Calculated properties

When the gas-phase dissociation SiMe3(NMe2) → SiMe3 + NMe2 is calculated with PBE0-D3(BJ)//ωB97X-D3(BJ) (remark: not checked against measurements), the bond cleavage energy at 0 K is 3.83 eV. We ran r2SCAN+rVV10 on charge-compensated Y/Ga co-doped polar orthorhombic Hf0.5Zr0.5O2 (Pca2_1) with Y on 6.25% and Ga on 6.25% of cation sites and vacancies on 3.12% of O sites (cell relaxed to zero stress, single Hf14Zr14Y2Ga2O62 SQS, all units switched together via the tetragonal structure) (remark: the tetragonal structure is distorted) and found that its mean anion displacement relative to the cations is 0.437 Å and its path-averaged Z* per anion is -1.96 e. We ran r2SCAN+rVV10 on a substrate-free Hf0.5Zr0.5O2 film with a thickness of 8 cation layers, cut parallel to the (101) plane of the polar Pca21 crystal (alternating hafnium and zirconium planes, polar c axis, lattice relaxed in the film plane, areas taken as cut, both faces bare and named by the polarization as cut) (remark: not checked against measurements; the film left that phase as it relaxed, and what it became depends on the search) and found that its average bond distance in metal layer 7 counting from the positively polarised surface is 2.130 Å and its average bond distance in metal layer 8 counting from the positively polarised surface is 2.069 Å. When Y-substituted wurtzite AlN (16.7% cation-site substitution) ((0001) film, -2% epitaxial strain, one Al40Y8N48 SQS supercell) is calculated with r2SCAN+rVV10, the CN_eff(Al) is 4.0, the average bond distance of Al to its bonded neighbors is 1.891 Å, the CN_eff(Y) is 4.0, the average bond distance of Y to its bonded neighbors is 2.189 Å, the CN_eff(N) is 3.7 and the average bond distance of N to its bonded neighbors is 1.907 Å. When a Ru atom (bonded to 8 C) of intact adsorbed RuCpEt(CO)2 on half-monolayer (2×1) phase of O in triply coordinated sites on Mo(110) (θ = 0.89 nm⁻²) is calculated with r2SCAN on r2SCAN+rVV10 geometries, the atoms-in-molecules (AIM) charge on Ru in the ground state is 0.75 e, the Bader charge of Ru with the core hole (hole charge included) is 0.35 e and the gain in QTAIM electron population of the adsorbate due to the core hole (exaggerates the charge transfer) is 0.93. When [Ga(C4H3O6)(H2O)3] in water (octahedral, singlet, ligand bound by 1 alcohol O and 2 carboxyl O, protonated at alcohol O; ligand, in any protonation state: L-tartrate) is calculated with ωB97M-V/SMD//B3LYP-D4 with no outer waters, the Wiberg bond order from Ga to the ligand's alcohol O is 0.55, the Wiberg bond order of the Ga–O(carboxyl) bond is 0.43, the lowest Ga–OH2 Wiberg bond index is 0.35 and the highest WBI among the Ga–H2O bonds is 0.37. We ran HSE06 on r2SCAN geometries on an In atom (bonded to 5 O; 2.12 Å from the defect) at an O vacancy (charge +2; the missing O was bonded to 3 In; nearest metals In at 2.1 Å, In at 2.4 Å, In at 2.5 Å, Ga at 3.1 Å and Zn at 3.5 Å) in amorphous 5:1:3 indium-gallium-zinc oxide (remark: such values missed their lab check, which had only other elements; a learned potential made the glass) and found that its ¹¹⁵In quadrupolar coupling constant C_Q is -135 MHz. We ran a collision-limit estimate on PBE0-D3(BJ) on the gas-phase reaction Ga(guan)3 → Ga(guan)2 + guan (guan: N,N'-diisopropyl-2-dimethylamidoguanidinato) (remark: not checked against measurements) and found that its log10 of an upper bound on the high-pressure rate constant in s⁻¹ at 200 °C is -11.6, its log10 of an upper bound on the high-pressure rate constant in s⁻¹ at 300 °C is -5.6 and its log10 of an upper bound on the high-pressure rate constant in s⁻¹ at 400 °C is -1.5. We ran r2SCAN meta-GGA on polar orthorhombic (Pca21) ZrO2 with Fe on 18.8% of the cation sites and compensating vacancies on 4.69% of the O sites (zero stress, single Zr26Fe6O61 SQS, single domain, axis 1 ∥ long axis, axis 3 ∥ P (fluorite reference)) (remark: not checked against measurements) and found that its d33 is -5.4 pm/V, its d31 is -8.6 pm/V, its d32 is -3.3 pm/V, its d15 is -9.9 pm/V, its d24 is 10.0 pm/V and its d33,f (clamped film, along c) is -7.78 pm/V. When the gas-phase reaction SiH3(NEt2) → SiH4 + EtN=CHMe is calculated with ωB97M-V//PBE0-D3(BJ) in PySCF (remark: not checked against measurements), the ΔH_rxn at 298 K is 113.9 kJ mol⁻¹. When the gas-phase addition Ta((CH3)3CN)(N(CH3)2)3 + H2 → TaH((CH3)3CNH)(N(CH3)2)3 is calculated with PW6B95-D3(BJ)//ωB97X-D3(BJ) (remark: not checked against measurements), the singlet TS enthalpy relative to isolated reactants (T = 298 K) is 116.6 kJ mol⁻¹. We ran r2SCAN+rVV10 on an O dangling bond (backed by one Si) near the interface of SiO2 on Si(001) (3.8 Å into the amorphous SiO2 from interface 1, total charge 0, reaction: O-H + H′2 → O-H′ + HH′) (remark: one path at one site in one model; the reactants have a lower arrangement; the same calculation in HSE06 missed its lab check) and found that its initial-state energy E_IS referenced to the isolated neutral passivated dangling bond and H2(g) is -0.02 eV. We ran ωB97X-D3(BJ) on gaseous PbBr2⁺ (doublet, cation of: lead dibromide) and found that its q_Hirshfeld(Pb) is 0.85 e, its net charge on each Br atom from Hirshfeld population analysis is 0.07 e, its Hirshfeld spin population on the Pb atom is -0.01 and its Hirshfeld spin population on each Br atom is 0.50. We ran DFT-LDA on B-substituted wurtzite AlN (16.7% cation-site substitution) ((0001) film, -2% epitaxial strain, one Al40B8N48 SQS supercell) (remark: not checked against measurements) and found that its κ_⊥ (static, perpendicular to c, fixed strain) is 8.27 and its ε_∥(0) for E ∥ c at fixed strain is 10.13. When a C dangling bond back-bonded to three Si atoms near the Al2O3/4H-SiC(0001) interface (0.9 Å into the 4H-SiC from interface 2, the C face, (000-1), of 4H-SiC against Al2O3, total charge 0, reaction: C• + H2 → C-H + H) is calculated with r2SCAN meta-GGA (remark: one path at one site in one model; the released atom ends up bonded, not free; the start is hardly a minimum; the products have a lower arrangement; only H's modes are counted; the same calculation in HSE06 missed its lab check), the ZPE(TS) − ZPE(initial state), H isotope is -0.091 eV, the ΔZPE of the forward barrier for D is -0.064 eV, the ZPVE correction to the reverse reaction barrier with H is -0.091 eV, the ΔZPE of the reverse barrier with deuterium is -0.065 eV, the ΔE_ZPE (reaction, H) is 0.001 eV and the ΔE_ZPE (reaction, D) is 0.000 eV. We ran B2GP-PLYP-D3(BJ)//ωB97X-D3(BJ) on the gas-phase dissociation CF3OCF=CF2 → CF2CFO + CF3 (parent molecule: perfluoro(methyl vinyl ether)) (remark: not checked against measurements) and found that its bond cleavage energy at 0 K is 2.25 eV.